First-principles data

Crystal	Symmetry	System	Functional	Remark	Result	expt.
tin(1 0 0) surface	Imma	11.5 Å thick film	PET-MAD-S 1.6 (machine-learned potential)	-	surface energy 0.4 J/m2	Sn (I41/amd): mean surface energy 0.685 J/m² (solid-vapour, at the melting point)
H2NiO2	P-3m1	-	LDA	-	net spin moment 0.4 μB per atom	-
zinc-blende Si0.5Ge0.5(1 1 0) surface	-	21.8 Å thick hydrogen-passivated film	HSE06@PBE	-	calculated VBM–CBM gap 1.4 eV	Si0.5Ge0.5 (alloy, amorphous): optical gap 1.45 eV (film, hydrogenated a-Si,Ge:H, about 50 at.% Ge, glow discharge, Tauc plot)
MgCdZnO3	Cm	-	r2SCAN	-	unit-cell parameter a 14.40 Å; unit-cell parameter b 3.330 Å; unit cell dimension c 6.786 Å	-
α-quartz germanium dioxide(0001) surface	-	9.6 Å thick film	PBE	-	calculated VBM–CBM gap 3.4 eV	bulk GeO2 (hexagonal, quartz type, P3121): band gap 6.6 eV
TaAsP	C2/m	-	PBEsol	-	heat of formation -0.6 eV/atom	-
ordered PdGe0.5Si0.5(1 0 0) surface	Pmn2_1	6.9 Å thick film	LDA	doubtful: it includes the strain energy of another functional's geometry	surface energy 1.4 J/m2	-
KY2AgO4(0 1 0) surface	C2/m	5.1 Å thick film	PBE	doubtful: it includes the strain energy of another functional's geometry	surface energy 1.2 J/m2	-
SnMoSSe3	Cm	sheet, 2 layers	LDA	doubtful	mean density of states in a window of roughly ±0.2 eV centred on EF 0.392 states/eV per atom	-
TaW2(1 0 0) surface	Fmmm	6.4 Å thick film	PBEsol	doubtful: the cell's symmetry or starting geometry may have kept it from a lower structure	mean density of states in a window of roughly ±0.2 eV centred on EF 1.254 states/eV per atom	-
A15 trivanadium silicide	Pm-3n	neutral Si-on-vanadium antisite defect, 32-atom host supercell, V-rich regime	LDA	doubtful: it includes the strain energy of another functional's geometry	energy of formation 1.8 eV	-
ordered GaTe0.5Se0.5	R3m	-	PBE+D3(BJ)	-	atomic volume 27 Å³ per atom	-